HSE06 on r2SCAN geometries run on B-doped InGaZnO₄ (R3m, 25% of Zn sites substituted, 3.1×10²¹ cm⁻³), Ga and Zn on separate crystal planes, periodically arranged neutral dopants, cell fixed to the undoped r2SCAN one, site point group m, spin-orbit interaction omitted (remark: not checked against measurements; the host is distorted throughout the cell; another form is close in energy, and other methods may prefer it) finished: Fermi level above the conduction band edge (undoped host with as many electrons in jellium) = 2.116 eV